Computed values

We ran r²SCAN+rVV10 on a surface Cu atom (bonded to 9 Cu, and to O of the adsorbate; 0.1 Å above the adsorbate-free surface's top heavy atom; one of 2 alike) beside intact adsorbed Ti(OMe)4 on bare Cu(111) surface (surface coverage 1.14 nm⁻²) and found that its shortest bond length Cu-Cu is 2.52 Å, its longest bond length Cu-Cu is 2.59 Å and its bond length Cu-O (to the adsorbate) is 2.11 Å.